## hexagonal Hf3Ru3GeSi2 [No. 189]
r²SCAN+SOC results
electronic DOS in a window of about ±0.2 eV centered on the Fermi energy: 0.409 states/eV per atom

## monoclinic ordered Au2HfSe2.5S0.5 [No. 6]
GGA-PBEsol results
remark: doubtful
extinction coefficient at 589 nm: 1.886

## trigonal CaK2Se2 [No. 164]
HSE results
mean atomic volume: 32 Å^3/atom

## orthorhombic Re5Fe3 [No. 65]
LDA results
formation energy per atom: 0.0 eV per atom

## cubic Li3AsO4 (lithium arsenate) [No. 218]
LDA results
electron band mass: 0.59 m_e

## tetragonal NbV4Au5 [No. 123]
GGA-PBEsol results
mean atomic volume: 15 Å^3/atom

## trigonal InAlWO6 [No. 163], +1.2% (11-20) biaxial strain
r²SCAN results
perpendicular strain ε_⊥ along the (11-20) normal: -0.881 %

## hexagonal ordered YHf0.5Zr0.5Zn6 [No. 187]
LDA results
remark: doubtful: it includes the strain energy of another functional's geometry
formation energy per atom: -0.3 eV per atom